DFT results

HSE06 hybrid DFT run on Sc3Ru2Al (P4/mmm), (1 0 1) surface plane, film thickness 6.1 Å finished: workfunction = 3.62 eV